Simulation summary

Task: estimate the HSE06 hybrid DFT result for W_{Hf} in monoclinic hafnium(IV) oxide (space group P21/c, monoclinic) (charge -1, spin 3/2, about C1 symmetry, nucleus: Hf with 7 O at 2.05 to 2.26 Å, 3.37 Å from the atom with the most spin) (remark: hardly checked against measurements for such a metal; the isotropic part lacks core polarization).
Answer: isotropic ¹⁷⁷Hf hyperfine coupling a 5.12 MHz and axial ¹⁷⁷Hf hyperfine coupling b (A∥ = a + 2b) -0.14 MHz